Simulation summary

substrate-free Hf0.5Zr0.5O2 film 6 cation layers thick, cut parallel to the (001) plane of the monoclinic P21/c crystal, alternating planes of hafnium and zirconium, uptake of 3 H2O per 27 Å² cell on each face | r2SCAN+rVV10 (remark: not checked against measurements; some molecules are loosely bound and turn easily; sensitive to the arrangement of H) | average H2O Bader charge on the termination with the lower vacuum level (species bound to 1 cation) -0.03 e